| Crystal | Space group | System | Theory | Remark | net spin moment [μB per atom] |
|---|---|---|---|---|---|
| Gd2CN2O2 | P-3m1, no. 164 | -0.8% biaxial strain in the (0001) plane | vdW-DF2 | - | 2.00 |
| FeIr3Ga2 | P4/mmm, no. 123 | - | r2SCAN | - | 0.73 |
| ZrRuCoGe | F-43m, no. 216 | - | PBEsol+SOC | - | 0.25 |
| CaFeOTe | P2_1/m, no. 11 | +2% biaxial strain in the (001) plane, other dimensions held | r2SCAN | - | 0.00 |
| Np3Te4 | I-43d, no. 220 | - | HSE06 | - | 1.85 |
| EuAgSF | P4/nmm | - | PBEsol+SOC | - | 1.72 |
| CrGaB2O6 | R-3, no. 148 | +1.5% uniaxial strain along [0001] | AK13 | - | 0.30 |
| NpSbTe | P4/nmm, no. 129 | - | HSE06 | - | 1.32 |
| FeCo2Ni | I-4m2, no. 119 | +1.6% biaxial strain in the (001) plane | PBEsol | - | 1.58 |
| Na2ScCrSe4 | P2/m, no. 10 | spins up-up-down | PBEsol | - | 0.12 |
| Al5MoRh4 | P4/mmm, no. 123 | - | LDA | - | 0.00 |
| FeIr2Zn | P4/mmm, no. 123 | - | TPSS | - | 0.00 |
| Mo4Cr3WMn4Ga4 | P-43m, no. 215 | on the lattice of Mo4Cr3WMn4Al4 | PBEsol | - | 0.49 |
| Mn4ZrFe5 | P4/mmm, no. 123 | at 6 GPa | PBEsol+SOC | - | 1.27 |
| Sr2RuAlO6 | Fm-3m, no. 225 | - | HSE06 | not the ground state | 0.30 |
| Mn2Ag2AsS6 | C2/m, no. 12 | spins ferromagnetic | r2SCAN | - | 0.64 |